DFT results

wurtzite GaN, nitrogen interstitial (N_i), charge 0, spin 1/2, about Cs symmetry, nucleus: Ga with 4 N at 1.97 to 2.07 Å, 3.41 Å from the atom with the most spin / PBEsol on HSE06 geometries (remark: the isotropic part lacks core polarization) / ⁶⁹Ga isotropic hyperfine coupling: -17.9 MHz / dipolar hyperfine coupling T(⁶⁹Ga) (A∥ = A_iso + 2T): 0.23 MHz